Calculated properties

formula	case	method	remark	result
amorphous Si$_3$N$_4$ with surface densities of 4.3 NH$_2$ and 4.3 NH per nm²	bis(2,4-dimethylpentadienyl)ruthenium adsorbed, simulation cell cross-section 1.16 nm²	transition-state theory on HSE06-D3(BJ)//r2SCAN+rVV10	not checked against measurements; one patch of a glass that a learned potential made; the slab has a lower form	Arrhenius activation energy of molecular desorption (250 °C) 0.90 eV; log10 of the rate constant of molecular desorption in s⁻¹ (150 °C) 7.0; log10 of the rate constant of molecular desorption in s⁻¹ (250 °C) 9.1; log10 of the rate constant of molecular desorption in s⁻¹ (350 °C) 10.4; log10 of the rate constant of molecular desorption in s⁻¹ (450 °C) 11.4
W(110)-(2×1)-O (0.5 ML, threefold hollow sites)	HfCl4 adsorbed, simulation cell cross-section 1.13 nm²	transition-state theory on r2SCAN+rVV10	not checked against measurements	Arrhenius activation energy of molecular desorption (250 °C) 2.06 eV; log10 of the prefactor of molecular desorption in s⁻¹ (250 °C) 17.2; log10 of the rate constant of molecular desorption in s⁻¹ (150 °C) -7.4; log10 of the rate constant of molecular desorption in s⁻¹ (250 °C) -2.7; log10 of the rate constant of molecular desorption in s⁻¹ (350 °C) 0.5; log10 of the rate constant of molecular desorption in s⁻¹ (450 °C) 2.8
methylated amorphous SiO$_2$ with 2.8 × 10¹⁴ Si-CH$_3$/cm² and 1.4 × 10¹⁴ OH/cm² (SiOCH model)	1-hexyne adsorbed, simulation cell cross-section 1.45 nm²	transition-state theory on r2SCAN+rVV10	not checked against measurements; one patch of a glass that a learned potential made; the slab may have a lower form	Arrhenius activation energy of molecular desorption (250 °C) 0.66 eV; log10 of the prefactor of molecular desorption in s⁻¹ (250 °C) 17.2; log10 of the rate constant of molecular desorption in s⁻¹ (150 °C) 9.2; log10 of the rate constant of molecular desorption in s⁻¹ (250 °C) 10.8; log10 of the rate constant of molecular desorption in s⁻¹ (350 °C) 11.8; log10 of the rate constant of molecular desorption in s⁻¹ (450 °C) 12.5
amorphous HfO$_2$ with 6.7×10¹⁴ OH/cm²	acetic acid adsorbed, simulation cell cross-section 1.19 nm²	transition-state theory on rev-vdW-DF2//r2SCAN+rVV10	not checked against measurements; one patch of a glass that a learned potential made	Arrhenius activation energy of molecular desorption (250 °C) 1.07 eV; log10 of the rate constant of molecular desorption in s⁻¹ (150 °C) 4.8; log10 of the rate constant of molecular desorption in s⁻¹ (250 °C) 7.2; log10 of the rate constant of molecular desorption in s⁻¹ (350 °C) 8.9; log10 of the rate constant of molecular desorption in s⁻¹ (450 °C) 10.0
clean Ru(0001)	dicarbonyl(cyclopentadienyl)(ethyl)ruthenium adsorbed on a full inhibitor layer of aniline (bound by aniline → C6H6N* + ½ H2; 1.9 per nm²), simulation cell cross-section 1.57 nm²	transition-state theory on optB88-vdW//r2SCAN+rVV10	not checked against measurements; with estimated vibrations	Arrhenius activation energy of molecular desorption (250 °C) 1.47 eV; log10 of the rate constant of molecular desorption in s⁻¹ (150 °C) 2.4; log10 of the rate constant of molecular desorption in s⁻¹ (250 °C) 5.8; log10 of the rate constant of molecular desorption in s⁻¹ (350 °C) 8.0
amorphous Al2O3 with 7.2 OH per nm²	HfCl4 adsorbed on a full inhibitor layer of bis(dimethylamino)dimethylsilane (bound by SiMe2(NMe2)2 + H* → SiC4H12N* + C2H7N; 1.8 per nm²), less one molecule per cell,, 1.11 nm² cell	transition-state theory on ωB97M-V//r2SCAN+rVV10	not checked against measurements; one patch of a glass that a learned potential made; the slab has a lower form; with estimated vibrations	Arrhenius activation energy of molecular desorption (250 °C) 2.82 eV; log10 of the rate constant of molecular desorption in s⁻¹ (150 °C) -16.6; log10 of the rate constant of molecular desorption in s⁻¹ (250 °C) -10.1; log10 of the rate constant of molecular desorption in s⁻¹ (350 °C) -5.8